At the rev-vdW-DF2 on r2SCAN+rVV10 geometries level, one Cl atom on free-standing monolayer h-BN with a four-atom hole (one B and its three neighbours) (remark: r2SCAN+rVV10 missed the one such barrier measured; bonds of the sheet break open; partly strain, at r2SCAN+rVV10's lattice constant) shows an energy relative to the free atom (at the transition state for passing through) of -1.31 eV, an energy relative to ½ Cl2 (at the transition state for passing through) of 0.11 eV and an energy relative to an adatom on the pristine sheet (at the transition state for passing through) of -0.57 eV. At the HSE06+rVV10 on r2SCAN+rVV10 geometries level, isolated Hf atom on substrate-free single-layer h-BN with a 21.8° misorientation tilt boundary of pentagons and heptagons having homonuclear N-N bonds (remark: the same calculation in r2SCAN+rVV10 missed its lab check; the highest hop lies on one face, not in the crossing) shows an energy relative to the free atom (at the transition state for passing through) of -0.25 eV and an energy relative to an adatom on the pristine sheet (at the transition state for passing through) of 0.52 eV.